First-principles data

formula & space group & case & theory & remark & electron effective mass m* [m_0] & lab value \\
\hline
monoclinic GeSiO4 & C2 & +4.5% strain applied along the [001] axis & GLLB-SC & - & 0.71 & - \\
trigonal Zn3SSe2 & P3m1 & +0.5% strain applied along the [1-100] axis & PBE+D3(BJ) & - & 0.13 & - \\
monoclinic Al4Zn3Mg3N8 & C2 & [010] axis strained by +3%, remaining dimensions unchanged & r2SCAN & - & 0.23 & - \\
trigonal Ga3InSe3S & P3m1 & - & LDA & - & 0.09 & - \\
rhombohedral InAl2GaO6 & R3 & - & PBEsol & - & 0.29 & - \\
CdI2 & - & sheet, -2% biaxial strain in its plane & WC & - & 0.46 & - \\
ScGa2PO7 & Cm & - & LDA & - & 0.46 & - \\
vacancy-ordered double perovskite cesium chlorostannate & - & [001] axis strained by +2.4%, remaining dimensions unchanged & PBEsol & - & 0.57 & - \\
monoclinic Mg3GeO4 & Cm & - & LDA & - & 0.40 & - \\
fluorite titanium(IV) oxide & - & - & PBEsol & - & 0.68 & TiO2 (anatase, I41/amd): electron mass = 1 m_e (single crystal) \\
tetragonal stannic fluoride (SnF4) & I4/mmm & +1.6% (001) biaxial strain, out-of-plane dimension fixed & SCAN & - & 0.58 & - \\
tetragonal lithium hexafluoromanganate(IV) (Li2MnF6) & P4_2/mnm & - & PBEsol & doubtful & 5.05 & - \\
hexagonal magnesium monosulfide (MgS) & P6_3mc & - & AM05 & - & 0.26 & - \\
monoclinic Cu5Ag3O4 & Cm & -1.5% (001) biaxial strain & vdW-DF-cx & doubtful: the gap is so narrow that the bands may be inverted & 0.68 & - \\
trigonal ZnMgTe2 & P3m1 & - & PBE+D3(BJ) & - & 0.11 & - \\
monoclinic InSc2Y3N6 & Cm & -2.25% (010) biaxial strain, out-of-plane dimension fixed & LDA & - & 0.33 & - \\
monoclinic Ga3InP3As & Cm & -3% (001) biaxial strain & PBEsol & - & 0.13 & - \\
hexagonal cadmium monosulfide (CdS) & P6_3mc & - & PBE+D3 & - & 0.12 & CdS (phase not stated): electron mass = 0.2 m_e (isotropic) \\
CdZnTe2 & P-4m2 & +1.6% uniaxial strain along [001], other dimensions held & PBE & - & 0.06 & - \\
rhombohedral Al2PAs & R3m & - & PBE+D3(BJ) & - & 0.33 & - \\
tetragonal CrLa2O6 & I-42m & -1% (001) biaxial strain & PBE & doubtful & 1.50 & - \\
FeSi-type ruthenium monosilicide & - & - & PBE & doubtful: the gap is so narrow that the bands may be inverted & 1.00 & - \\
trigonal MgPbSSe & P3m1 & - & PBE & - & 0.30 & - \\
orthorhombic Al2InPAs2 & Imm2 & - & TPSS & - & 0.11 & - \\